Computed values

Crystal  Case  Theory  Remark  ¹⁷O quadrupolar coupling constant C_Q [MHz]
amorphous InGaZnO4 of low density (5.53 g/cm³)  O atom (bonded to 2 In and 3 Zn; to 1 In and 3 Zn without the defect; 3.58 Å from the defect) at interstitial H (charge +1; as a hydroxyl; nearest metals In at 2.5 Å, Zn at 2.6 Å, In at 2.6 Å, Zn at 2.7 Å and Ga at 2.9 Å)  HSE06 on r2SCAN geometries  such values missed their lab check; a learned potential made the glass; includes a lasting rearrangement of the glass  -2.17